Task: estimate the PBEsol ΔSCF on r²SCAN+rVV10 geometries result for an O atom (bonded to C, and to Hf of the surface; one of 2 alike) of intact adsorbed Cr(CO)6 on hydroxylated monoclinic HfO2(-111), with 2.3 terminal OH and 2.3 bridging OH per nm² (coverage 0.76 per nm²) (remark: its lab check passed, but had no case like this; a bond of the surface opens).
Answer: O 1s BE (vs. E<sub>vac</sub> of the adsorbate-free surface, one-point calibration to experiment) 538.14 eV and O 1s CLS relative to the substrate component 2.80 eV